Calculated properties

compound	system	method	remark	1H isotropic hyperfine interaction at the main spin-bearing atom, charge state 0 [MHz]
interstitial H near the interface of HfO2 on In-terminated InAs(001)	4.7 Å into the amorphous HfO2 from interface 2, the lower cation-terminated (001) face of InAs against HfO2, bonded to 1 O at charge +1, bonded to 2 Hf at charge -1	DFT-HSE06	one site in one model; this method missed its lab check	726.3
H interstitial defect in the vicinity of the monoclinic ZrO2(001)/a-SiO2 interface	6.8 Å into the amorphous SiO2 from interface 2, bonded to 1 O at charge +1, bonded to 1 Si at charge -1	DFT-HSE06	one site in one model; this method missed its lab check	1459.3